First-principles data

With ωB97M-V//r2SCAN+rVV10 with a CCSD(T) cluster correction, we obtain for the reaction O-AlMe(OiPr)* + H2O + H2O → O-Al(OH)(OiPr)* + CH4 + H2O (co-reactant's ligand exchange; following O-H* + AlMe2(OiPr) → O-AlMe(OiPr)* + CH4; the grafted Al is bonded to one O and one OH of the surface) on α-cristobalite SiO2(101) with 4.9 single silanols per nm² (1.63 nm² cell) (remark: not checked against measurements) a co-adsorption energy of both molecules before reaction (negative if bound) of -1.49 eV, a reaction energy (from the separated reactants to the separated products) of -1.38 eV, a reaction energy (from the separated reactants to the adsorbed products, before desorption) of -2.09 eV and a desorption energy of both gaseous products of 0.71 eV.